First-principles data

r2SCAN meta-GGA predicts that IrPdSr$_2$O$_6$ [C2/m, no. 12] has a field gradient Vzz (Ir) of -19.7 ×10²¹ V/m² and a field gradient's asymmetry (Ir) of 0.18.